Calculated properties

fluorite CdF2 (Fm-3m) was studied in PBE0, where its theoretical energy gap equals 5.7 eV. When it is measured, the band gap is 8.0 eV (cubic fluorite).